* high-temperature lithium borohydride: a fit to the RPA's screening (on r2SCAN's bands) inverse screening length μ 1.19 Å⁻¹
* Rb3AgC4 [R-3m]: a fit to the RPA's screening (on r2SCAN's bands) inverse screening length μ 1.19 Å⁻¹